We ran PET-MAD-S 1.6 (machine-learned potential) on Ga3AlP2N2 in P3m1 and found that its elastic modulus C44 is 55.34 GPa, its Poisson's ratio νH in the Hill approximation is 0.268, its empirically estimated Vickers hardness is 9.561 GPa, its longitudinal sound speed in the polycrystalline material is 6.779 km s⁻¹, its polycrystalline shear wave velocity is 3.818 km s⁻¹ and its θD^el is 506.3 K.
When hexagonal YAlO3 is calculated with GGA-PBEsol, the density ρ is 4.656 g/cm^3, the average distance from each atom to its closest neighbor is 1.932 angstrom, the lattice parameter a is 3.447 angstrom, the lattice parameter c is 11.36 angstrom and the smallest separation between any aluminum atom and another atom is 1.810 angstrom. Measurements on it find a = 3.68, c = 10.52 Å ((1,0)-type). Measurements on YAlO3 (perovskite, Pnma) find a density of 5.35 g/cm³ (from unit-cell volume).
When PtSn3P2 in P1 is calculated with LAK, the density of states within about 0.4 eV of the Fermi energy is 0.093 states/eV per atom.
We ran WC on ordered Mg0.5Cd0.25Zn0.25O in P4mm and found that its theoretical band gap is 0.45 eV.